conversion of adsorbed Mo(NH2)F6 to adsorbed Mo(HF)(NH)F5 on Mo/N-terminated β-Mo2N(001) | harmonic transition-state theory on r2SCAN+rVV10//rev-vdW-DF2 (remark: the same calculation in rev-vdW-DF2 missed its lab check on barriers; a bond is so stretched that an adsorbate may be little more than its pieces; may include the slab's own magnetism; only an estimate, as no saddle converged) | log10 of the backward rate constant in s⁻¹ (300 °C): 7.1
F–H bond scission in adsorbed HF to give adatoms on oxygen-precovered Mo(110) (10.7 O atoms/nm²), cell cross-section 1.12 nm^2 | harmonic transition-state theory on rev-vdW-DF2 (remark: this method missed its lab check on clean surfaces' barriers; the layer rearranges into a lower form than its reference; the layer has a lower arrangement that the search missed) | log10 of the backward rate constant in s⁻¹ (300 °C, per site at unit coverages): -3.0
splitting of adsorbed H2 into 2 adsorbed hydrogen atoms on the silicon-terminated (112) face of tetragonal MoSi2 already carrying 9.7 hydrogen atoms per square nanometer, cell cross-section 1.24 nm^2 | harmonic transition-state theory on optB88-vdW//rev-vdW-DF2 (remark: the same calculation in rev-vdW-DF2 missed its lab check on clean surfaces' barriers; the surface itself rearranges; the barrier may be too high, as the path starts above the reactants' lowest state; the layer rearranges into a higher form than its reference, and a lower one may exist; DFT didn't follow the whole path) | log10 of the backward rate constant in s⁻¹ (300 °C, per site at unit coverages): 2.6
elementary reaction SiH2Cl2* → SiH2Cl* + Cl* on the Si-terminated (111) surface of C54-phase TiSi2 at a preadsorbed Br coverage of 8.8 nm⁻², cell cross-section 1.36 nm^2 | harmonic transition-state theory on rev-vdW-DF2 (remark: this method missed its lab check on clean surfaces' barriers; the surface itself rearranges; an adsorbed state may be short-lived; the layer has a lower arrangement that the search missed; counts from the reactant's rearranged layer; the top may be too high, as its layer is in a higher form than the reactant's; the search may have missed a lower arrangement of the layer; may include a further rebuilding of the surface; the layer is metastable; only an estimate, as no saddle converged) | log10 of the backward rate constant in s⁻¹ (300 °C, per site at unit coverages): -6.4
reaction Ru(EtCp)(dmpd)* → Ru(cyclo[C(CHCH3)CHCHCHCH])(dmpd)* + H* on Ru(0001), dmpd: 2,4-dimethylpentadienyl | harmonic transition-state theory on rev-vdW-DF2 (remark: this method missed its lab check on barriers) | log10 of the backward rate constant in s⁻¹ (300 °C, per site at unit coverages): -13.9 | log10 of the reaction probability per collision from the gas (300 °C): 0.0
the reaction HCOOH* → HCO* + OH* on Rh(111) precovered with 3.0 CH2CHCH2 per nm², 1.01 nm² cell | harmonic transition-state theory on RPBE//rev-vdW-DF2 | log10 of the backward rate constant in s⁻¹ (300 °C, per site at unit coverages): 10.0